With HSE06 hybrid DFT, we obtain for a nearest-neighbor V$_\text{C}$–As$_\text{Si}$ pair in 4H-silicon carbide (global-minimum configuration found for each charge state) (remark: not checked against measurements) an algebraically smallest eigenvalue of P$_{ij}$, the elastic dipole tensor, in the 0 charge state (positive if the crystal expands) of -12.7 eV, a second-largest principal component of the elastic dipole tensor for charge state 0 (positive if the defect expands the lattice) of 4.3 eV and an elastic dipole tensor, max. principal value (q = 0, > 0 for expansion) of 13.3 eV. Calculations on Ni$_\text{i}$ in α-aluminium oxide (No. 167) (global-minimum configuration found for each charge state) with r2SCAN meta-GGA (remark: the supercell may bias an open shell's anisotropy; not checked against measurements) yield an algebraically smallest eigenvalue of P$_{ij}$, the elastic dipole tensor, in the +1 charge state with E$_F$ at the valence-band edge (positive if the crystal expands) of 9.3 eV, an intermediate principal component of the defect elastic dipole in charge state +1, Fermi energy at the valence-band maximum, positive for a defect that expands the host of 12.9 eV and a largest principal value of the elastic dipole tensor in charge state +1 with the Fermi level at the VBM (positive for lattice expansion) of 28.0 eV. Calculations on Si on Al's site next to a vacancy of Al in wurtzite AlN (P63mc) (in its lowest form at each charge) with DD-r2SCAN (remark: not checked against measurements) yield an algebraically smallest eigenvalue of P$_{ij}$, the elastic dipole tensor, in the -1 charge state with E$_F$ at the valence-band edge (positive if the crystal expands) of -5.9 eV, an intermediate principal component of the defect elastic dipole in charge state -1, Fermi energy at the valence-band maximum, positive for a defect that expands the host of 3.7 eV and a largest principal value of the elastic dipole tensor in charge state -1 with the Fermi level at the VBM (positive for lattice expansion) of 7.8 eV. With DD-r2SCAN, we obtain for W$_\text{Ga}$ in β-gallia (No. 12) (global-minimum configuration found for each charge state) (remark: the supercell may bias an open shell's anisotropy; not checked against measurements) an algebraically smallest eigenvalue of P$_{ij}$, the elastic dipole tensor, in the +1 charge state with E$_F$ at the valence-band edge (positive if the crystal expands) of 5.4 eV, an intermediate principal component of the defect elastic dipole in charge state +1, Fermi energy at the valence-band maximum, positive for a defect that expands the host of 6.6 eV and a largest principal value of the elastic dipole tensor in charge state +1 with the Fermi level at the VBM (positive for lattice expansion) of 9.7 eV. With HSE06 hybrid DFT, we obtain for Pd$_\text{i}$ in baddeleyite-type hafnium dioxide (minimum-energy geometry along the jump path) (remark: not checked against measurements) an algebraically smallest eigenvalue of P$_{ij}$, the elastic dipole tensor, in the +2 charge state with E$_F$ at the valence-band edge (positive if the crystal expands) of 7.4 eV, an intermediate principal component of the defect elastic dipole in charge state +2, Fermi energy at the valence-band maximum, positive for a defect that expands the host of 16.2 eV and a largest principal value of the elastic dipole tensor in charge state +2 with the Fermi level at the VBM (positive for lattice expansion) of 17.8 eV. With r2SCAN meta-GGA, we obtain for N on O's site next to W on In's site in InGaZnO4 (P2/m) (with its cations ordered, in its lowest form at each charge) (remark: not checked against measurements) an algebraically smallest eigenvalue of P$_{ij}$, the elastic dipole tensor, in the +2 charge state with E$_F$ at the valence-band edge (positive if the crystal expands) of -5.0 eV, an intermediate principal component of the defect elastic dipole in charge state +2, Fermi energy at the valence-band maximum, positive for a defect that expands the host of -0.5 eV and a largest principal value of the elastic dipole tensor in charge state +2 with the Fermi level at the VBM (positive for lattice expansion) of 13.4 eV. With DD-r2SCAN, we obtain for F$_\text{i}$ in hexagonal gallium(III) nitride (global-minimum configuration found for each charge state) (remark: not checked against measurements) an algebraically smallest eigenvalue of P$_{ij}$, the elastic dipole tensor, in the -1 charge state with E$_F$ at the valence-band edge (positive if the crystal expands) of 9.6 eV, an intermediate principal component of the defect elastic dipole in charge state -1, Fermi energy at the valence-band maximum, positive for a defect that expands the host of 9.6 eV and a largest principal value of the elastic dipole tensor in charge state -1 with the Fermi level at the VBM (positive for lattice expansion) of 12.8 eV. Calculations on O$_\text{i}$ in cubic gallium(III) arsenide (global-minimum configuration found for each charge state) with r2SCAN meta-GGA yield an algebraically smallest eigenvalue of P$_{ij}$, the elastic dipole tensor, in the 0 charge state (positive if the crystal expands) of 2.4 eV, a second-largest principal component of the elastic dipole tensor for charge state 0 (positive if the defect expands the lattice) of 2.6 eV and an elastic dipole tensor, max. principal value (q = 0, > 0 for expansion) of 12.9 eV. With DFT (PBEsol), we obtain for a nearest-neighbor V$_\text{Zr}$–Sn$_\text{Zr}$ pair in monoclinic zirconium oxide (minimum-energy geometry along the jump path) (remark: a rival form or path lies close; not checked against measurements) an algebraically smallest eigenvalue of P$_{ij}$, the elastic dipole tensor, in the -4 charge state with E$_F$ at the valence-band edge (positive if the crystal expands) of 5.4 eV, an intermediate principal component of the defect elastic dipole in charge state -4, Fermi energy at the valence-band maximum, positive for a defect that expands the host of 6.5 eV and a largest principal value of the elastic dipole tensor in charge state -4 with the Fermi level at the VBM (positive for lattice expansion) of 22.4 eV. With DD-r2SCAN, we obtain for Mg$_\text{Si}$ in beta-silicon nitride (No. 176) (global-minimum configuration found for each charge state) (remark: the supercell may bias an open shell's anisotropy; not checked against measurements) an algebraically smallest eigenvalue of P$_{ij}$, the elastic dipole tensor, in the 0 charge state (positive if the crystal expands) of 10.8 eV, a second-largest principal component of the elastic dipole tensor for charge state 0 (positive if the defect expands the lattice) of 17.3 eV and an elastic dipole tensor, max. principal value (q = 0, > 0 for expansion) of 24.0 eV. Calculations on a nearest-neighbor V$_\text{Ga}$–V$_\text{As}$ pair in CuAu-I ordered InGaAs$_2$ (alloy with ordered site occupancies, energetically preferred defect structure taken separately for each charge) with r2SCAN meta-GGA (remark: not checked against measurements) yield an algebraically smallest eigenvalue of P$_{ij}$, the elastic dipole tensor, in the -2 charge state with E$_F$ at the valence-band edge (positive if the crystal expands) of -19.3 eV, an intermediate principal component of the defect elastic dipole in charge state -2, Fermi energy at the valence-band maximum, positive for a defect that expands the host of -8.5 eV and a largest principal value of the elastic dipole tensor in charge state -2 with the Fermi level at the VBM (positive for lattice expansion) of -5.5 eV. With HSE06 hybrid DFT, we obtain for a nearest-neighbor H$_\text{i}$–C$_\text{Si}$ pair in α-quartz silicon dioxide (global-minimum configuration found for each charge state) (remark: not checked against measurements) an algebraically smallest eigenvalue of P$_{ij}$, the elastic dipole tensor, in the -1 charge state with E$_F$ at the valence-band edge (positive if the crystal expands) of -7.0 eV, an intermediate principal component of the defect elastic dipole in charge state -1, Fermi energy at the valence-band maximum, positive for a defect that expands the host of -1.2 eV and a largest principal value of the elastic dipole tensor in charge state -1 with the Fermi level at the VBM (positive for lattice expansion) of 6.7 eV. Calculations on Al on As's site in zinc-blende AlAs (F-43m) (in its lowest form at each charge) with HSE06 hybrid DFT (remark: not checked against measurements) yield an algebraically smallest eigenvalue of P$_{ij}$, the elastic dipole tensor, in the -1 charge state with E$_F$ at the valence-band edge (positive if the crystal expands) of 0.3 eV, an intermediate principal component of the defect elastic dipole in charge state -1, Fermi energy at the valence-band maximum, positive for a defect that expands the host of 6.8 eV and a largest principal value of the elastic dipole tensor in charge state -1 with the Fermi level at the VBM (positive for lattice expansion) of 7.9 eV. Calculations on a nearest-neighbor Fe$_\text{i}$–B$_\text{Si}$ pair in silicon-I (global-minimum configuration found for each charge state) with DD-r2SCAN yield an algebraically smallest eigenvalue of P$_{ij}$, the elastic dipole tensor, in the +1 charge state with E$_F$ at the valence-band edge (positive if the crystal expands) of -8.9 eV, an intermediate principal component of the defect elastic dipole in charge state +1, Fermi energy at the valence-band maximum, positive for a defect that expands the host of -5.6 eV and a largest principal value of the elastic dipole tensor in charge state +1 with the Fermi level at the VBM (positive for lattice expansion) of -5.0 eV. With DD-r2SCAN, we obtain for N$_\text{O}$ in bixbyite indium sesquioxide (No. 206) (global-minimum configuration found for each charge state) (remark: the supercell may bias an open shell's anisotropy; not checked against measurements) an algebraically smallest eigenvalue of P$_{ij}$, the elastic dipole tensor, in the 0 charge state (positive if the crystal expands) of 1.8 eV, a second-largest principal component of the elastic dipole tensor for charge state 0 (positive if the defect expands the lattice) of 2.2 eV and an elastic dipole tensor, max. principal value (q = 0, > 0 for expansion) of 5.1 eV. Calculations on Y$_\text{Ge}$ in rutile germanium oxide (No. 136) (global-minimum configuration found for each charge state) with HSE06 hybrid DFT (remark: the supercell may bias an open shell's anisotropy; not checked against measurements) yield an algebraically smallest eigenvalue of P$_{ij}$, the elastic dipole tensor, in the +1 charge state with E$_F$ at the valence-band edge (positive if the crystal expands) of 23.6 eV, an intermediate principal component of the defect elastic dipole in charge state +1, Fermi energy at the valence-band maximum, positive for a defect that expands the host of 26.4 eV and a largest principal value of the elastic dipole tensor in charge state +1 with the Fermi level at the VBM (positive for lattice expansion) of 37.0 eV.